DFT results

Calculations on one Ar atom in Al2SiO5 (amorphous) with r2SCAN+rVV10 (remark: not checked against measurements; a learned potential made the glass; in some cells counted from a lower form of the glass) yield a median of E_TS − E_min for diffusion over 5 cells (TS: highest point of the easiest path through the glass, min: lowest-energy site) of 3.15 eV and a diffusion activation barrier E_D with zero-point vibrational energy (deepest well to the highest point on the easiest path through the amorphous matrix, median for 5 cells) of 3.17 eV.